DFT results

Compound & Symmetry & Case & Functional & Remark & Result \\
\hline
Sr$_{2}$AgZn(010) surface & Amm2 & 9.1 Å slab & optB88-vdW & doubtful: it includes the strain energy of another functional's geometry & γ$_{surf}$ 0.86 J m⁻² \\
ordered HgSe$_{0.25}$S$_{0.75}$ & Cm & - & GGA-PBEsol & - & atomic volume 26.2 Å3/atom \\